Simulation summary

non-crystalline In–Ga–Zn oxide with [In]:[Ga]:[Zn] = 1:3:6, Zn atom (bonded to 3 O and 1 H; to 4 O without the defect; 1.85 Å from the defect) at an O vacancy holding two H (charge +2; as one H on metal and a hydroxyl; the missing O was bonded to 1 In, 1 Ga and 2 Zn; nearest metals Ga at 1.9 Å, Zn at 2.0 Å, Zn at 2.2 Å, In at 3.1 Å and Ga at 3.5 Å) by LAK on r2SCAN geometries (remark: such values missed their lab check; a learned potential made the glass) → C_Q(⁶⁷Zn) -27.5 MHz
thermal ALD MoSi₂ (substrate: hexagonal MoSi₂(101̄1), termination: Si, pulse order: MoF₆, Si₂H₆), doses: 10 Pa for 2 s then 100 Pa for 10 s, with 5 s purges by a mean-field microkinetic model on RPBE//rev-vdW-DF2 (worse than guessing on published processes) (remark: this model missed its lab check; some by-products' volatility is assumed; saturation is unsure, as dense layers rebuild the surface; no growth of MoSi2; that may be false, as this functional puts deposition too far uphill) → net growth per cycle of molybdenum at a deposition temperature of 200 °C 0.00 atoms/nm², net growth per cycle of silicon at a deposition temperature of 200 °C 0.00 atoms/nm², net growth per cycle of molybdenum at a deposition temperature of 300 °C 0.026 atoms/nm², net growth per cycle of silicon at a deposition temperature of 300 °C 0.00 atoms/nm²
ruthenium (Ru) (space group P6₃/mmc), I1 stacking fault on (0001), εxx = εyy = −2%, with x and y in the plane by r2SCAN (remark: not checked against measurements) → fault energy per unit area 328 mJ/m²
perovskite phase of LaAlO₃, (001) film, +3% epitaxial strain, Imma phase by DD-PBE0 on r2SCAN+rVV10 geometries (remark: not checked against measurements) → theoretical bandgap energy 5.18 eV
Hf(NEtMe)4 adsorbed on amorphous SiO2 with 4.1 Si-CH3 per nm², coverage 0.69 per nm², intact by r2SCAN+rVV10 (remark: one small patch, and a learned potential made the glass) → surface deformation energy 0.02 eV, adsorbate contribution to the deformation energy 0.13 eV, interaction energy between the deformed adsorbate and the deformed surface -1.01 eV, change in nonlocal dispersion energy on adsorption -0.77 eV
gaseous In2(C2H7N2)2(Me)4 in the saturated vapor over solid In2(C2H7N2)2(Me)4 (C2H7N2 has SMILES CN(C)[NH-]), molecular lattice, sp. gr. P1̄, primitive-cell Z = 1, hypothetical packing borrowed from the Ga congener by r2SCAN-D4//rev-vdW-DF2 (remark: the same calculation in rev-vdW-DF2 missed its lab check on differences between like compounds; melting and decomposition are ignored; this method overstates metal-organics' vapor pressures, on average over tenfold; the real compound may be bridged, and far less volatile) → mole fraction at the temperature giving a vapor pressure of 1 Torr 1
H_i near the a-Hf₀.₅Zr₀.₅O₂/a-SiO₂ interface, amorphous Hf₀.₅Zr₀.₅O₂ layer, 4.5 Å away from interface 1, bonded to 1 oxygen when the charge is +2, and to 1 hafnium and 1 zirconium when it is -2 by r2SCAN (remark: one site in one model; one charge is only metastable; the glass itself may hold the carrier; the H stays a proton, with its electrons on the stack's own atoms; the same calculation in HSE06 missed its lab check) → +1/0 trap level above the valence band edge of amorphous Hf₀.₅Zr₀.₅O₂ 4.49 eV
pair of neutral Ne and Si atoms in vacuum, lowest state found, referenced to the free atoms by scalar-relativistic Hartree-Fock (remark: not checked against measurements) → interaction energy ΔE_int at 1.4 Å 5.345 eV, interaction energy ΔE_int at 1.5 Å 3.756 eV, interaction energy ΔE_int at 1.6 Å 2.711 eV, interaction energy ΔE_int at 1.8 Å 1.488 eV, interaction energy ΔE_int at 2 Å 0.839 eV, interaction energy ΔE_int at 2.2 Å 0.470 eV